1. Rb2TlV2F7 [I4/mmm]: r2SCAN+U shifted to the HSE06 gap refractive index at 589 nm (across c) 1.65, refractive index at 589 nm (along c) 1.64
2. Sr2Co(SeO3)3 [P-1]: r2SCAN+U shifted to the HSE06 gap refractive index at 589 nm (at 45° from a) 1.83, refractive index at 589 nm (at 39° from b) 1.85, refractive index at 589 nm (at 44° from c) 1.88
3. GaSiTe3 [P-31m]: r2SCAN+rVV10 shifted to the HSE06 gap refractive index at 589 nm (across c) 4.10, refractive index at 589 nm (along c) 3.29
4. sodium tetrachloropalladate (Na2PdCl4) [P4/ncc]: r2SCAN shifted to the HSE06 gap refractive index at 589 nm (across c) 1.89, refractive index at 589 nm (along c) 1.62
5. LiCaAlN2 [P2_1/c]: r2SCAN shifted to the HSE06 gap refractive index at 589 nm (along c) 2.16, refractive index at 589 nm (along b) 2.17, refractive index at 589 nm (along a) 2.23
6. Rb2SmYSe4 [P2/m]: r2SCAN+rVV10 shifted to the HSE06 gap refractive index at 589 nm (perpendicular to the ab plane) 2.31, refractive index at 589 nm (along b) 2.46, refractive index at 589 nm (along a) 2.46
7. Li8CeO6 [R-3]: r2SCAN shifted to the HSE06 gap refractive index at 589 nm (across c) 1.79, refractive index at 589 nm (along c) 1.84
8. KPb2(CO3)2F [P6_3/mmc]: r2SCAN+rVV10 shifted to the HSE06 gap refractive index at 589 nm (across c) 2.00, refractive index at 589 nm (along c) 1.78
9. C10H28Cl4N4O4 [P-1]: r2SCAN+rVV10 shifted to the HSE06 gap refractive index at 589 nm (nearly perpendicular to the ab plane) 1.60, refractive index at 589 nm (at 4° from a) 1.62, refractive index at 589 nm (at 4° from b) 1.63
10. chromium phosphate (CrPO4) [Pnma]: r2SCAN+U shifted to the HSE06 gap refractive index at 589 nm (along a) 1.89, refractive index at 589 nm (along b) 1.84, refractive index at 589 nm (along c) 1.89
11. Na2TlGaSe4 [I-42m]: r2SCAN+rVV10 shifted to the HSE06 gap refractive index at 589 nm (across c) 2.92, refractive index at 589 nm (along c) 3.38
12. C17H16ClN3O2 [P-1]: r2SCAN+rVV10 shifted to the HSE06 gap refractive index at 589 nm (at 10° from a) 1.54, refractive index at 589 nm (at 46° from b) 2.01, refractive index at 589 nm (at 33° from c) 2.66
13. Li4Fe2SiO7 [P-1]: r2SCAN+U shifted to the HSE06 gap refractive index at 589 nm (at 33° from c) 1.96, refractive index at 589 nm (at 51° from b) 2.02, refractive index at 589 nm (at 39° from b) 2.10
14. RbSrBO3 [P6_3/mmc]: r2SCAN shifted to the HSE06 gap refractive index at 589 nm (across c) 1.67, refractive index at 589 nm (along c) 1.65
15. tetrafluorobenzene (C6H2F4) [P2_1/c]: r2SCAN+rVV10 shifted to the HSE06 gap refractive index at 589 nm (at 28° from c) 1.43, refractive index at 589 nm (along b) 1.82, refractive index at 589 nm (at 44° from a) 1.85
16. Cu2InGaTe4 [I-4]: r2SCAN+rVV10 shifted to the HSE06 gap refractive index at 589 nm (across c) 4.13, refractive index at 589 nm (along c) 4.12